Compound & Space group & Case & Functional & Remark & Result & experiment \\
\hline
rhombohedral ZrTaCN & R3m & - & DFT (PBE) & - & cell volume per atom 11.8 Å³ per atom & - \\
Sn2CdHgTe4 & Cm & - & DFT (PBEsol) & - & formation energy -0.20 eV per atom & - \\
orthorhombic AlGa2P2As & Imm2 & - & PET-OMAD-S (machine-learned potential) & - & cell volume per atom 21.0 Å³ per atom & - \\
hexagonal WMoS2Se2 & P-6m2 & -0.5% [1-100] uniaxial strain & DFT-LDA & doubtful & electron effective mass m* 0.62 m_0 & - \\
monoclinic Ga2O3 & - & - & DFT (PBE) & - & formation energy -1.84 eV per atom & formation enthalpy -1089 kJ/mol, or -2.257 eV/atom (298.15 K) \\
WS2 & - & atomically thin sheet, under an in-plane biaxial strain of +1.5% & DFT (r2SCAN) & - & average distance from each atom to its closest neighbor 2.420 Å; thickness t measured between outermost atomic centres 3.087 Å; shortest bond length from W to its first coordination sphere 2.420 Å; maximum distance from W to its first-shell neighbors 2.420 Å & - \\
In5GaSbAs5 & P3m1 & - & MACE-MPA-0 (machine-learned potential) & - & G_Hill 21.04 GPa; modulus of elasticity (Hill average) 55.44 GPa; stiffness matrix element C11 85.47 GPa; stiffness matrix element C12 36.39 GPa; stiffness matrix element C13 30.25 GPa; stiffness matrix element C33 91.63 GPa & - \\
ilmenite-type MnNiO3 & - & +1.6% equibiaxial strain in (0001), other strain components zero & PBE+rVV10L+U & - & net magnetic moment μ 0.20 μB per atom & unstrained MnNiO3 (R-3): saturation moment per atom 0.152 μB (0 K) \\